Calculated properties

surface reaction AlF(ads) → Al(ads) + F(ads) on Al/Ir-terminated IrAl(110)
functional: RPBE//rev-vdW-DF2
forward activation barrier from the adsorbed reactant: 2.07 eV
TS energy vs. gas-phase reactant: -0.83 eV

Si(CH3)3* → Si(CH3)2* + CH3* on W(110)
functional: RPBE//rev-vdW-DF2
forward activation barrier from the adsorbed reactant: 0.51 eV

the reaction HCOOH* → HCOO* + H* on Ru(0001) precovered with 9.8 CO per nm², 1.02 nm² cell
functional: r²SCAN+rVV10//rev-vdW-DF2
remark: the same calculation in rev-vdW-DF2 missed its lab check on clean surfaces' barriers
forward activation barrier from the adsorbed reactant: 0.82 eV
E_a of the reverse step, with the products adsorbed apart as the reference: 1.37 eV
change in transition-state energy from the clean surface, with both energies relative to the gas: 0.11 eV

reaction Mo((CH3)3CN)2(N(CH3)2)* → Mo((CH3)3CN)(N(CH3)2)* + (CH3)3CN* on Mo(111)
functional: r²SCAN+rVV10//rev-vdW-DF2
remark: the same calculation in rev-vdW-DF2 missed its lab check
forward activation barrier from the adsorbed reactant: 0.35 eV